DFT results

a near-interface O vacancy plus N at the 4H-SiC(0001)/Al2O3 interface (0.8 Å into the amorphous Al2O3 from interface 1, the Si face, (0001), of 4H-SiC against Al2O3) was studied in HISS (remark: one site in one model; not checked against measurements), where its energy required to remove the N atom to a free neutral atom at fixed defect charge +1 equals 3.87 eV.
O vacancy with added N near the amorphous Al2O3/amorphous InGa3Zn2O8 interface (1.2 Å into the amorphous Al2O3 from interface 1) was studied in HISS (remark: one site in one model; a nearby site is lower; a lower state of another sort isn't counted; includes a wider rearrangement of the stack; a lower structure may be missing; the passivant doesn't stay bonded at the defect; not checked against measurements), where its energy released on binding a free N atom, with the Fermi level at the valence-band maximum of amorphous InGa3Zn2O8 equals 7.59 eV.
a V_O–N complex near the a-Al2O3/β-Ga2O3(-201) interface (0.7 Å into the amorphous Al2O3 from interface 2) was studied in DFT-HSE06 (remark: one site in one model; not checked against measurements), where its energy required to remove the N atom to a free neutral atom at fixed defect charge +1 equals 3.50 eV, its energy required to remove the N atom to a free neutral atom at fixed defect charge 0 equals 5.13 eV and its binding energy (positive if bound) relative to a free N atom (Fermi level at the CBM of β-Ga2O3) equals 7.01 eV.
an S vacancy with added N near the interface of amorphous HfO2 on monolayer WS2 (1.5 Å into the monolayer WS2 from interface 1) was studied in r²SCAN+rVV10 (remark: one site in one model; not checked against measurements), where its energy required to remove the N atom to a free neutral atom at fixed defect charge 0 equals 6.28 eV, its energy required to remove the N atom to a free neutral atom at fixed defect charge -1 equals 7.17 eV, its energy released on binding a free N atom, Fermi level at the valence band maximum of monolayer WS2 equals 6.28 eV, its atomic N binding energy (positive if bound), E_F at mid-gap of single-layer WS2 equals 6.68 eV and its E_bind (free N atom reference, >0 = bound), E_F = E_CBM of single-layer WS2 equals 7.17 eV.